Simulation summary

With DFT-PBEsol, we obtain for Li substituting for Cu (4-fold site) in Cu5ZnO8 (I-4m2) (1 in 10) a substitution energy of -1.79 eV.

With B1WC, we obtain for a Co-for-Hg substitution in cinnabar mercury(II) telluride (substitution level 1/12) (remark: doubtful: the step to a band edge, which was taken from another method's bands, may not hold here) a calculated widest gap near the Fermi level of 1.191 eV and a calculated gap between filled and empty levels of 1.191 eV. Experiment gives undoped HgTe (phase not stated) a band gap of 0.0 eV (zero-gap material).

Calculations on the neutral Al self-interstitial in AlLi5S4 (P2_1/m, No. 11) (supercell size: 40 atoms, reference: pure elements) with DFT-r2SCAN yield a formation energy of 4.88 eV.

Calculations on Co3PdNi2 (P-6m2) with PET-OMat-S (machine-learned potential) yield a volume of 11.7 Å³/atom.

Calculations on the (110) surface of Zr3Co2Cu (P4/mmm) (6.7 Å film) with EAM (force field) yield a surface energy of 2.01 J/m2.

With DFT-r2SCAN, we obtain for Pb substituting for Al (6-fold site) in Y3Ag2Al7 (C2/m) (1 in 21) a density of states within about 0.4 eV of the Fermi level of 0.318 states/eV per atom.

With DFT-HSE06, we obtain for the (110) surface of YMoN3 (Pmc21) (12.1 Å film) a calculated smallest direct gap of 2.312 eV.

With HSE06+D3(BJ), we obtain for SiGe3S8 (P1, No. 1) (remark: doubtful: it includes the strain energy of another functional's geometry) a formation energy of -0.57 eV/atom.

Calculations on a (11-20)-oriented rhombohedral strontium monouranate surface (7.8 Å thin film) with DFT-r2SCAN yield an electron affinity of 2.81 eV.

With DFT-r2SCAN, we obtain for an Ag-for-Mg substitution (next to 2 Au, 4 Mg and 6 Pt) in AuPt5Mg6 (P2/m, No. 10) (substitution level 1/12) a lattice constant a of 4.657 Å, a lattice constant b of 5.922 Å, a lattice constant c of 6.933 Å, a mean distance from the doped site to its 12 nearest neighbours of 2.841 Å and a change in volume per atom of 0.293 %.

With DFT-HSE06, we obtain for Li2La4AgAuO4Se4 (I-42m) a formation energy of -2.39 eV/atom.

With HISS, we obtain for a (1 1 0)-oriented SnAu3Ag surface (C2/c, No. 15) (9.1 Å thin film) a work function of 4.73 eV.